Calculated properties

Sr3CaRh (C2/m, #12)
functional: r2SCAN
reflectivity at 450 nm: 49 %
reflectivity at 550 nm: 47 %
reflectivity at 633 nm: 54 %
reflectivity at 650 nm: 55 %

HfVN (P4/nmm, #129)
functional: r2SCAN
Hf 5d partial density of states at the Fermi level per eV per Hf atom: 0.25
V 3d partial density of states at the Fermi level per eV per V atom: 0.62
N 2p partial density of states at the Fermi level per eV per N atom: 0.074